Simulation summary

According to r²SCAN+rVV10, the reaction Ru(tmm)(CO)3 → Ru(tmm)(CO)2* + CO (Ru(tmm)(CO)3 = tricarbonyl(trimethylenemethane)ruthenium) at a full inhibitor layer of tris(dimethylamino)(methyl)silane (bound by SiMe(NMe2)3 + H* → SiC5H15N2* + C2H7N; 0.7 per nm²) on methylated amorphous SiO2 (a model of SiOCH), with 2.8 Si-CH3 and 1.4 OH per nm² (1.45 nm² cell) (remark: not checked against measurements; one patch of a glass that a learned potential made; the slab may have a lower form) has a transition-state energy (relative to the separated reactants) of 1.42 eV, an activation barrier (from the adsorbed state) of 1.97 eV, a shift of the transition-state energy by the inhibitor (inhibited less uninhibited surface, each at its best site) of 0.22 eV, a reaction energy (from the separated reactants to the adsorbed products) of 1.21 eV and a reaction energy (from the separated reactants to the separated products) of 1.43 eV.